Compound	System	Functional	Remark	E_seg relative to a substitutional site in bulk Cu (negative if bound) [eV]
Si at the Σ11 (113)[1-10] symmetric tilt grain boundary in fcc Cu	substituting for Cu 1.2 Å from the boundary plane, one solute atom per 0.85 nm²	DFT-r2SCAN	this method missed its lab check	-0.08